Crystal & Symmetry & System & Method & Remark & Result \\
\hline
V$_{5}$Se$_{2}$S$_{2}$ & C2/m & - & HSE06 & doubtful: it includes the strain energy of another functional's geometry & formation energy per atom -0.93 eV atom⁻¹ \\
YSi$_{3}$ & I4/mmm & Ca substituting for Y (CaY) (17-fold site), 1/8 substitution & PET-OMat-S (machine-learned potential) & - & substitution energy 0.72 eV \\
ZnCN2 & I-42d & Ga substituting for Zn, 1 in 12 & r2SCAN+D4 & - & total magnetic moment per cell 1 Bohr magnetons; maximum site-projected spin moment 0.189 Bohr magnetons \\
ZrF$_{4}$ (zirconium tetrafluoride) & Ccce & two-dimensional structure, layer count 2 & HSE06+D3 & - & ionization potential (IP) 11.53 eV \\